WTaMo4 (Cmmm) by r2SCAN => volume 16 Å³ per atom
WHfTaC3 (Imm2) by PET-OMAD-S (machine-learned potential) => shear modulus (Hill average) 138.1 GPa, Young's modulus (Hill average) 358.4 GPa, Poisson's ratio (Hill average) 0.297, longitudinal speed of sound in a polycrystal 5.745 km/s, transverse speed of sound in a polycrystal 3.085 km/s, elastic Debye temperature 460.5 K
In2H2I3Br (Fmm2) by HSE06 => calculated band gap 1.7 eV
SnZr3 (I4/mmm) by PBEsol => lowest optical phonon at the zone centre (negative if imaginary) 127.4 cm⁻¹